First-principles data

PdCuSr2Cl8 (space group Fmmm, no. 69); DFT (LDA) (remark: not the ground state; doubtful); atomic volume: 23 A^3/atom
ordered InP0.8Sb0.2 (space group I-4, no. 82); DFT-PBEsol (remark: without LO-TO splitting); highest phonon wavenumber at q = 0 (without LO–TO splitting): 329 1/cm